Computed values

RPBE//rev-vdW-DF2 predicts that the reaction SiHBr* → SiBr* + H* on Si-terminated Mo5Si3(110) (remark: not checked against measurements) has a ΔEr (each adsorbed species calculated separately) of -0.26 eV.
r²SCAN+rVV10 predicts that a single Os adatom on Si(111), with one Cl on each top Si atom (remark: the adatom is metastable, as it's lower once it enters or rearranges the surface; it lies within the top layers, so is no ordinary adatom) has a shortest distance to an Si atom at the most stable adsorption site of 2.35 Å, a perpendicular height over the clean surface's highest atom, in the most favorable site of -2.05 Å, a Bader partial charge at the energetically preferred site of -1.38 e and an abs(μ_spin) on the adatom (Hirshfeld, lowest site) of 0.00 μ_B.
DFT-PBEsol gives the band of the bend of OH bonded to Si (the highest in wavenumber of 3 such; one mode per cell) at the reacting site after the step O-H* + SiPh(OMe)3 → O-SiPh(OMe)2* + MeOH on OH-terminated α-cristobalite SiO2(101) with 4.9 single Si-OH groups per nm² (1.6 nm² cell) (remark: not checked against measurements; another conformer than in r2SCAN+rVV10; the product may have lower forms; rough, from few k-points) an infrared band strength per cell, summed over the two in-plane axes of 44 km/mol.
harmonic transition-state theory on RPBE//rev-vdW-DF2 gives the reaction Sc(MeCp)3* → Sc(MeCp)2* + (MeCp)* on Al/Sc-terminated Al3Sc(111) precovered with 2.0 (MeCp) per nm² (2.03 nm² cell) (remark: the surface itself rearranges; the barrier may be too high, as the path starts above the reactants' lowest state; the layer rearranges into a higher form than its reference, and a lower one may exist; no saddle, and the path may rise further; may be too fast, as any rise to the separated fragments isn't counted; the reactant is unbound in this method, so this means little) a log10 kf(200 °C) in s⁻¹ of -0.8, a log10 kf(300 °C) in s⁻¹ of 1.4 and a log10 kf(400 °C) in s⁻¹ of 3.0.
PBEsol ΔSCF on HSE06 geometries predicts that an O atom (bonded to 3 Al at 1.72 to 1.83 Å; 2.3 Å from the defect's centre; 2.6 Å into the amorphous Al2O3 from the interface) at an O vacancy (charge 0; 4.2 Å into the amorphous Al2O3 from the interface) in a stack of non-crystalline HfO2 layer over a non-crystalline Al2O3 underlayer (remark: atoms' shifts narrowly missed their lab check; one small model of the interface) has an O 1s BE shift vs. the same atom without the defect of 0.03 eV, a ΔEB^initial(O 1s) vs. the same atom without the defect of 0.28 eV and a core-hole screening contribution to the O 1s shift with respect to the same atom in the absence of the defect of -0.25 eV.
DLPNO-CCSD(T)/CBS//B3LYP-D4 plus ωB97M-V/SMD solvation predicts that the aqueous reaction with reactants SiF3(AsH2) and H2O2 and products SiF3(OAsH2) and H2O (undissociated molecules at 1 mol/L in pure water, no explicit solvent) (remark: checked against only a few measurements) has a reaction Gibbs energy ΔrG at 25 °C of -398.0 kJ mol⁻¹.
HSE06 on r²SCAN+rVV10 geometries predicts that vacancy-compensated Tb-doped ZrO2 in the antipolar Pbca structure, 12.5% Tb on cation sites, 3.12% V_O on O sites (stress-free, one quasi-random Zr28Tb4O62 cell) (remark: not checked against measurements; 4f levels left out) has a calculated band gap Eg (counting any defect levels) of 5.21 eV.
optB88-vdW on rev-vdW-DF2 geometries gives an ordered monolayer of the carboxylic acid C19H38O2 (R-COOH → RCOO* + ½ H2, R = octadecyl) on bare RuAl(110) surface (3.99 molecules per nm², 1 per cell) (remark: not checked against measurements; r2SCAN+rVV10's magnetism here may be an artefact) an energy change per molecule on reaction of the gas with the uncoated surface (negative if energy is released) of -3.55 eV.
DFT-r2SCAN gives an atom of tantalum in place of silicon at the coincidence boundary between the Si-terminated (111) face of CoSi2 and (0001)-oriented β-Si3N4 (most stable site, one solute atom per 0.49 nm², matched at 4:1 surface cells, rotated by 0°, Si3N4 strained by -1.2% and -1.2%) (remark: an idealized interface, with no sites tried inside the Si3N4) a distance between the tantalum solute and its closest nitrogen neighbor of 1.96 Å, a distance between the tantalum solute and its closest cobalt neighbor of 2.36 Å, a distance between the tantalum solute and its closest silicon neighbor of 2.60 Å, a Bader charge of solute Ta of 1.60 e, a Hirshfeld spin moment of the Ta solute of 0.00 μ_B and a V_Vor(Ta solute) of 14.7 Å3.
rev-vdW-DF2 gives the reaction Si3H8* → SiH3SiH2* + SiH3* on Ru/Si-terminated CsCl-type RuSi(110) precovered with 3.1 PF3 per nm² (0.97 nm² cell) (remark: not checked against measurements; an adsorbate has partly split; it may split as it lands) a ΔEr (each adsorbed species calculated separately) of -1.08 eV.
DFT-r2SCAN predicts that substitutional Cd on the Ga site at the Sb-core 30° Shockley partial in cubic gallium(III) antimonide (#216) (Burgers vector 1/6⟨112⟩, line along ⟨110⟩, glide plane (111), core structure: glide set, with its core atoms paired along the line, one defect per 17.3 Å of line) has a Cd nearest-neighbour distance at the dislocation core (q = -1) of 2.77 Å, a Löwdin charge on Cd at the dislocation core in charge state -1 of 1.18 e, a lowest-energy site to core center distance (q = -1) of 2.4 Å and an excess Voronoi volume of its most stable site in the clean dislocation core, for charge state -1 of 7.0 %.
DFT-r2SCAN predicts that an In atom (bonded to 5 O; 3.72 Å from the defect) at an O vacancy holding one H (charge +1; as H on metal; the missing O was bonded to 3 In and 1 Ga; nearest metals Ga at 1.7 Å, In at 2.4 Å, In at 2.4 Å, In at 2.8 Å and Zn at 3.5 Å) in In-Ga-Zn oxide (amorphous, 5:1:6 metal atomic ratio) (remark: such values missed their lab check, which had only other elements; a learned potential made the glass) has a ¹¹⁵In C_Q of -158 MHz and an EFG asymmetry parameter η of 0.70.